Calculated properties

Na3AlP2 in Ibam / r2SCAN+rVV10 / max. stress optical coefficient (SOC): 18.72 per TPa / largest longitudinal-mode acousto-optic figure of merit: 5.38 10⁻¹⁵ s³/kg / max. Brillouin FOM (n⁷p²/ρv): 158 10⁻⁹ m² s/kg